DFT results

r2SCAN+rVV10 run on amorphous HfO2 with 6.7 OH per nm², reaction GeCl4 → GeCl3* + Cl*, 1.19 nm² cell (remark: not checked against measurements; one patch of a glass that a learned potential made) finished: ΔE, separated reactants → adsorbed products = -1.51 eV